Simulation summary

## monoclinic BaBe2(BO3)(PO4) (Pc), ISPIN = 1
r²SCAN results
heat of formation: -2.93 eV atom⁻¹

## spinel CoFe2O4, element: Fe
PBEsol+U+V results
mean Hubbard parameter U from linear-response calculations: 5.72 eV
average metal–ligand intersite Hubbard V from linear response: 0.86 eV
fraction of d character at the top of the valence band in PBEsol+U+V: 20 %

## rhombohedral FeO (R-3m)
r2SCAN+U results
heat of formation: -1.29 eV atom⁻¹
experiment: FeO (Fm-3m): formation enthalpy = -265 kJ/mol (298 K)

## NaHg4F5 (P21/m)
PET-MAD, harmonic (on a structure that the potential relaxed and DFT didn't) results
minimum optical mode frequency at Γ from a machine-learning force field (MLFF, imaginary modes negative): -28 cm-1
highest Γ-point phonon frequency without LO-TO splitting (machine-learning potential): 422 cm-1
lowest cell-doubling zone-boundary phonon frequency (MLIP, imaginary modes shown as negative): -28 cm-1
MLIP minimum phonon frequency ω_min (negative if imaginary, otherwise 0): -28 cm-1
upper limit of the phonon spectrum predicted by an ML potential: 422 cm-1